First-principles data

Mo6NbTa5 in Immm by SG4 -> density of states within about 0.4 eV of the Fermi level 0.767 states/eV per atom
Ge2NbSi4W2 in Fmm2, Mn_Nb center, 1 in 4 by PBEsol -> density of states within about 0.4 eV of the Fermi level 0.249 states/eV per atom
TaNb15 in Cmmm, neutral Nb vacancy (site 5 of 7), 32-atom cell by r²SCAN+SOC -> density of states within about 0.4 eV of the Fermi level 1.348 states/eV per atom
Al7Pd2Y3 in R-3m, Si_Al center (6-fold site), 14.3% Si by optB88-vdW (remark: doubtful: the average over energy may be far from the value at the Fermi level itself, and can even change the other way) -> density of states within about 0.4 eV of the Fermi level 0.438 states/eV per atom
AlBa2Ga in R3m, neutral Ga_Al center, 28-atom cell by optB88-vdW -> density of states within about 0.4 eV of the Fermi level 0.841 states/eV per atom
Pt2Sn3 in P63/mmc, Rh_Pt center, 25% Rh by r2SCAN -> density of states within about 0.4 eV of the Fermi level 0.303 states/eV per atom
Al4CN3Zr8 in P-3m1, Pb_Al center (site 2 of 2), 1 in 12 by HSE06 -> density of states within about 0.4 eV of the Fermi level 0.307 states/eV per atom
HfMoSi6Ti in P2 by vdW-DF3-opt1 -> density of states within about 0.4 eV of the Fermi level 0.292 states/eV per atom
Mn2AlSi in P4/mmm, neutral Mn vacancy, 32-atom cell by r2SCAN (remark: doubtful) -> density of states within about 0.4 eV of the Fermi level 0.521 states/eV per atom, spin polarisation near the Fermi level -54.38 %
CdRh11Ta4 in Ama2, far pair by HSE06 -> density of states within about 0.4 eV of the Fermi level 0.398 states/eV per atom
Al2Si2Yb in P-3m1, neutral V_Al center, 30-atom cell by PBEsol (remark: doubtful: the average over energy may be far from the value at the Fermi level itself, and can even change the other way) -> density of states within about 0.4 eV of the Fermi level 2.437 states/eV per atom
Cu3IrRh3 in P63/m, neutral V_Cu center, 28-atom cell by HSE06 -> density of states within about 0.4 eV of the Fermi level 0.701 states/eV per atom
fluorite-type PtSn2, Ti_Sn center, 1 in 16 by r2SCAN -> density of states within about 0.4 eV of the Fermi level 0.348 states/eV per atom
Au4InSb in P2/c, neutral In_Au center (site 2 of 2), 24-atom cell by r2SCAN -> density of states within about 0.4 eV of the Fermi level 0.341 states/eV per atom
CaV2Ga4 in I4/mmm, neutral V-on-Ca antisite, 28-atom cell by r2SCAN (remark: doubtful: the cells may be in different spin or electronic states, so their differences needn't come from the stated change) -> density of states within about 0.4 eV of the Fermi level 0.509 states/eV per atom, spin polarisation near the Fermi level -16.00 %, net spin moment of the cell 3.276 μB, largest spin moment on one atom 2.597 μB
SnTa3 in Pm-3n, Mg_Sn center, 1 in 8 by PBEsol -> density of states within about 0.4 eV of the Fermi level 1.058 states/eV per atom
3R-TaSe2 in R3m, Bi substituting for Ta, 11.1% Bi by HSE06+D3(BJ) -> density of states within about 0.4 eV of the Fermi level 0.356 states/eV per atom
Ag5O6Pb2 in P-31m, C_O center, 1 in 12 by PBEsol -> density of states within about 0.4 eV of the Fermi level 0.201 states/eV per atom
ScSe7Y4 in Cm by vdW-DF2 -> density of states within about 0.4 eV of the Fermi level 0.267 states/eV per atom
Y2HfIr3 in P4/mmm, Ag substituting for Ir (12-fold site), 1 in 27 by HSE06 (remark: doubtful) -> density of states within about 0.4 eV of the Fermi level 0.291 states/eV per atom
Sc3Se2Te2 in P-1, Y_Sc center (next to 3 Se and 3 Te), 1 in 12 by optB88-vdW -> density of states within about 0.4 eV of the Fermi level 0.384 states/eV per atom
Ti3Hf2C2N3 in R-3m, neutral H interstitial, 40-atom cell by HSE12s -> density of states within about 0.4 eV of the Fermi level 0.252 states/eV per atom
CHfN3Ti3 in Pm-3m, neutral N_C center, 32-atom cell by r²SCAN+SOC -> density of states within about 0.4 eV of the Fermi level 0.383 states/eV per atom
Ag5Al3 in P-4m2, neutral V_Ag center (site 3 of 4), 32-atom cell by PBEsol -> density of states within about 0.4 eV of the Fermi level 0.284 states/eV per atom
Mo6PtAl in P-4m2, neutral Pt vacancy, 32-atom cell by PBEsol -> density of states within about 0.4 eV of the Fermi level 0.734 states/eV per atom
Co3Cu5Ru2 in P-6m2 by HSE06 -> density of states within about 0.4 eV of the Fermi level 0.447 states/eV per atom, spin polarisation near the Fermi level -24.95 %, largest spin moment on one atom 2.135 μB
C7Nb2Ta5 in R-3m, B_C center (site 2 of 4), 14.3% B by HISS -> density of states within about 0.4 eV of the Fermi level 0.253 states/eV per atom
Mo2Nb5Ti5 in C2/m by WC -> density of states within about 0.4 eV of the Fermi level 1.468 states/eV per atom
Mg3Sc3Rh2 in P-62m by r2SCAN -> density of states within about 0.4 eV of the Fermi level 0.691 states/eV per atom
BaCaCuBiO5 in P4mm, neutral Ca vacancy, 36-atom cell by r2SCAN -> density of states within about 0.4 eV of the Fermi level 0.165 states/eV per atom
YFeC in P42/mmc by BLYP -> density of states within about 0.4 eV of the Fermi level 0.839 states/eV per atom, spin polarisation near the Fermi level -30.34 %, largest spin moment on one atom 1.173 μB
Hf5Te4 in I4/m, Mo substituting for Hf (12-fold site), 6.67% Mo by rev-vdW-DF2 -> density of states within about 0.4 eV of the Fermi level 0.519 states/eV per atom